DFT results

| Crystal | System | Functional | Remark | ⁶⁷Zn quadrupolar coupling constant C_Q [MHz] |
|---|---|---|---|---|
| amorphous InGaZnO4 | Zn atom (bonded to 6 O at 2.02 to 2.36 Å), defect-free, quenched sample 5 | r²SCAN with semicore states | such values missed their lab check; a learned potential made the glass | 16.3 |